| Crystal | Space group | Theory | Plasma frequency ωp [eV] | Root-mean-square Fermi velocity [×10⁵ m/s] | ρλ [×10⁻¹⁶ Ω m²] | Smallest principal plasma frequency [eV] | ωp,max [eV] | ρ × λ (best axis) [×10⁻¹⁶ Ω m²] | lab value |
|---|---|---|---|---|---|---|---|---|---|
| Y5AgZn4 | P4/mmm | r2SCAN | 3.58 | 3.59 | 15.0 | 3.12 | 3.79 | 13.7 | - |
| CoSi2 | Cmce | r2SCAN | 4.13 | 5.88 | 18.1 | 2.07 | 4.90 | 13.1 | CoSi2 (Fm-3m): plasma energy 5.8 eV (optical) |
| Sr4Pd3Pt | Pmm2 | r2SCAN | 1.67 | 3.61 | 75.6 | 1.38 | 2.00 | 51.4 | - |
| Pd2Se | C2/c | r2SCAN | 4.64 | 5.01 | 12.3 | 4.06 | 5.22 | 10.1 | - |